Computed values

With DD-r2SCAN, we obtain for W on Hf's site in HfO2 (space group Pca21) (net spin 0 μB at charge -4 and 1 μB at charge -5) (remark: one charge is never the lowest (negative U); an unsure charge correction; the host itself traps this carrier about as well) a transition level above valence band (-4/-5) of 6.23 eV and a transition level below conduction band (-4/-5) of 0.64 eV.
With r2SCAN with HSE06 band edges, we obtain for interstitial Fe in HfSiO4 (space group I41/amd) (remark: a lower state may be missing; less sure for a partly filled d or f shell; a charge may not be stable; the host's gap may be too narrow) a transition level above valence band (0/-1) of 5.67 eV, a transition level below conduction band (0/-1) of 1.58 eV, a transition level above valence band (-1/-2) of 5.82 eV and a transition level below conduction band (-1/-2) of 1.43 eV.
With DD-RSH-CAM, we obtain for barium substituting for aluminum in YAG (yttrium aluminum garnet) (space group Ia3̄d) (on the 24d site with 4 O neighbours at a mean 1.77 Å) (remark: the host's gap may be too wide; this method missed its lab check) a transition level above valence band (+1/-1) of 3.20 eV and a transition level below conduction band (+1/-1) of 4.88 eV.
With HISS, we obtain for a gallium vacancy defect complexed with iron substituting for gallium in α-gallium(III) nitride (net spin 3 μB at charge +1 and 2 μB at charge 0) (remark: the spin is unsure; may be a broken-symmetry spin state; this method missed its lab check) a transition level above valence band (+1/0) of 1.26 eV and a transition level below conduction band (+1/0) of 2.79 eV.
With DD-r2SCAN, we obtain for germanium substituting for silicon in sinoite (disilicon dinitride oxide) (net spin 1 μB at charge -1 and 0 μB at charge -2) (remark: one charge is never the lowest (negative U); it has rearranged away from the named sites; the same atoms are lower as another defect) a transition level above valence band (-1/-2) of 5.92 eV and a transition level below conduction band (-1/-2) of 2.12 eV.
With DD-RSH-CAM, we obtain for Sc on Si's site in α-quartz SiO2 (space group P3221) (remark: not converged with the cell's size; less sure for a partly filled d or f shell; the carriers may be the host's own; a charge may not be stable; the host's gap may be too wide; this method missed its lab check) a transition level above valence band (+3/+2) of 2.15 eV, a transition level above valence band (+2/+1) of 2.64 eV and a transition level below conduction band (+2/+1) of 8.33 eV.
With DD-RSH-CAM, we obtain for gadolinium substituting for tin in ordered inverse spinel dizinc stannate (space group P4₁22) (remark: a charge may not be stable; the host's gap may be too wide; this method missed its lab check; 4f levels left out) a transition level above valence band (0/-1) of 1.90 eV and a transition level below conduction band (0/-1) of 2.88 eV.
With DD-r2SCAN, we obtain for a lanthanum vacancy defect in rhombohedral lanthanum aluminum oxide (net spin 2 μB at charge -1 and 1 μB at charge -2) a transition level above valence band (-1/-2) of 1.12 eV and a transition level below conduction band (-1/-2) of 5.13 eV.